First-principles data

crystal	space group	system	functional	ionization energy [eV]
CaCN2	R-3m	(11-20) surface, 7.4 Å film	DFT (PBE)	4.67
YScInN3 (yttrium scandium indium nitride)	-	thin (010)-oriented layer, thickness ≈ 7 Å, indices referred to the ordered cell	DFT (PBE)	3.88
silica	-	thin (0001)-oriented layer, thickness ~9 Å, S replacing the outermost O atoms	PBE0@PBE	8.37
ordered Mg0.5Cd0.25Zn0.25S	R-3m, rhombohedral	(11-20) surface plane, 9.2 Å slab	LAK	5.36
CuBS2	I-42d	(110) surface, 7.0 Å film	revTPSS	5.36
beta-Si3N4	P63/m	(0001) surface, 7.3 Å film	HSE06 hybrid DFT	6.63
H2Al2SO3	-	neutral aluminum vacancy defect (VAl) (4-fold site) in a sheet, 32-atom supercell	DFT (PBEsol)	5.77
Ba2LaSbO6	C2/m, monoclinic	(010) surface plane, 6.1 Å slab	DFT (PBEsol)	4.56
In2GaSb3	Imm2	(010) surface, 13.8 Å film	HSE06 hybrid DFT	4.81
scandium oxide	R-3c, rhombohedral	(0001) surface plane, 7.1 Å slab	DFT-LDA	8.67
baddeleyite-type TaNO	-	(001) surface plane, 5.2 Å slab	PBE0@PBE	7.49
Ga3PSb2	Imm2, orthorhombic	(010) surface plane, 12.7 Å slab	SCAN	4.68